Computed values

Sn2SiGeSe4S4, sheet by MACE-MPA-0 (machine-learned potential) → mixing enthalpy ΔH_mix with respect to Sn2SiGeSe8 and Sn2SiGeS8 in the same 2D structure -8.789 meV atom⁻¹